low-density a-InGaZnO$_4$ (ρ = 5.53 g/cm³), Ga atom (bonded to 5 O; 2.92 Å from the defect) at an O vacancy holding one H (charge +1; as H on metal; the missing O was bonded to 1 In and 2 Zn; nearest metals Zn at 1.5 Å, Zn at 1.6 Å, In at 2.5 Å, Ga at 2.9 Å and Zn at 3.4 Å) | LAK on r²SCAN geometries (remark: such values missed their lab check; a learned potential made the glass) | quadrupole coupling C_Q of ⁷¹Ga: 26.7 MHz
interstitial fluorine in amorphous indium gallium oxide (In:Ga = 3:1), average over sites, Fermi energy at the conduction band bottom, with respect to ½F$_2$ | DD-PBE0 (remark: a learned potential made the glass; not checked against measurements) | formation energy (charge -1): -2.98 eV